Simulation summary

## monoclinic PdSiS3 (C2/m, no. 12)
HSE06 with spin-orbit coupling results
HSE06 direct–fundamental gap difference including SOC: 0.29 eV
HSE06 energy gap without minus with spin-orbit interaction: 0.00 eV

## YCo3Ti2N4 (R-3m)
DFT (r2SCAN) results
volume: 11.5 Å3/atom

## Cu2ZnSiO4 (I-42m)
DFT (r2SCAN) results
formation energy from the elements: -1.58 eV atom⁻¹

## trigonal Ba2Sr2BeO5 (P-3m1, no. 164)
DFT (r2SCAN) results
volume: 18.3 Å3/atom

## Zr2Mn3Ga (P63/mmc)
DFT (r2SCAN) results
maximum atomic magnetic moment μ_max: 3.47 μB
μ_0M_s: 0.00 T
magnitude of the spin polarization at the Fermi level: 0.00 %
energy of the lowest non-ferromagnetic order relative to the ferromagnetic state: -35 meV per magnetic atom

## orthorhombic MnMoN (Pmn21, no. 31)
DFT (PBEsol) results
bulk modulus B0: 243 GPa

## hexagonal Mn3Co4Pt (P-6m2, no. 187), without spin polarization
DFT (r2SCAN) results
density: 11.43 g/cm^3
E_coh: 3.90 eV atom⁻¹
total density of states (TDOS) at EF: 1.704 per eV per atom

## hexagonal Mn3VTe4 (P63/mmc, no. 194)
hybrid DFT (HSE06) results
computed bandgap energy: 1.61 eV

## monoclinic Be7Ni8Cr14Sn2O40 (Pm, no. 6)
DFT (r2SCAN) results
bulk modulus B0: 190 GPa

## tetragonal CuInGe2P4 (I-4, no. 82)
r2SCAN+rVV10 results
magnetic moment: 0.00 μB per atom

## orthorhombic MgFeVO4 (Imma, no. 74)
r2SCAN+U results
density: 4.36 g/cm^3

## orthorhombic Ni5PdO8 (Pmmm, no. 47)
DFT (r2SCAN) results
bulk modulus B0: 155 GPa

## triclinic LaBi2ScO6 (P-1, no. 2)
r2SCAN+rVV10 results
formation energy from the elements: -2.60 eV atom⁻¹

## Cd4AsSe2I (I-42m)
r2SCAN+rVV10 results
magnetic moment: 0.00 μB per atom

## monoclinic YAu3P2 (C2/m, no. 12)
r2SCAN+rVV10 results
formation energy from the elements: -0.45 eV atom⁻¹

## orthorhombic SrCaZr2N2S2F2 (Pmm2, no. 25)
DFT (r2SCAN) results
magnetic moment: 0.00 μB per atom